| Formula | Symmetry | System | Functional | Remark | Result |
|---|---|---|---|---|---|
| C2Eu(101) surface | I4/mmm | outermost layer half a plane of Eu, subsurface C | r²SCAN | - | on-site magnetic moment μ of the outermost Eu atoms 6.66 μ_B |
| cubic Sc2O3 | Ia-3 | Sc vacancy | HSE | the host may rearrange around v_Sc(+2); a lower state of v_Sc(+2) may be missing; shallow levels aren't counted | highest stable charge state 2 e |